Simulation summary

MgHgSe2 [Pmn21] by r2SCAN+rVV10 -> E_form -0.83 eV/atom
hexagonal Ir₂Mg [P6₃/mmc, hexagonal] by r²SCAN -> Tc with μ* = 0.10 3.6 K, Tc with μ* = 0.16 1.7 K
triclinic BaMoP₂O₈ [P1̄, triclinic] by r2SCAN+U -> slope of ω(P) for the highest-energy phonon 3.8 cm-1/GPa, mode Grüneisen parameter γ of the highest optical phonon 0.18, lowest mode gamma of vibrations at 50 cm-1 or higher -0.4, bulk modulus 56 GPa
rhombohedral Ag₆SrF₈ [R3̄, rhombohedral], electrons by r2SCAN + SOC (remark: The undoped crystal's own electrons and holes change the coefficient by 10 μV/K or more up to 10¹⁸ per cm³ at 900 K, and the second set's often at heavier doping and lower temperature too. Those values hang on the gap, and on giving electrons and holes the same relaxation time. r2SCAN usually makes a gap too narrow. HSE06 gives these bands a gap of 2.39 eV) -> Seebeck coefficient at 600 K and a carrier concentration of 1e+18 cm⁻³ -523 uV/K, Seebeck coefficient at 600 K and a carrier concentration of 1e+19 cm⁻³ -327 uV/K, Seebeck coefficient at 600 K and a carrier concentration of 1e+20 cm⁻³ -147 uV/K
tetragonal Au₂PdMg [P4/mmm, tetragonal] by r²SCAN -> intrinsic resistivity at 300 K 4.8 micro-ohm cm
tetragonal Zn₂Pt₂La [I4/mmm, tetragonal] by PBEsol + SOC -> free-carrier plasma frequency 4.7 eV, root-mean-square Fermi velocity 0.62 ×10⁶ m/s, electronic density of states N(E_F) for both spin directions 0.42 per eV per atom, electron-phonon coupling parameter λ_ep 0.50, transport e-ph coupling strength (λ_tr) 0.48, energy below which phonons contribute 50% of the transport coupling constant λ_tr 6.5 meV
cubic Ga₃OsTb [Pm3̄m, cubic] by r²SCAN -> intrinsic resistivity at 300 K 46.0 micro-ohm cm
orthorhombic YOF [Pbca, orthorhombic] by r²SCAN -> static dielectric constant 13.1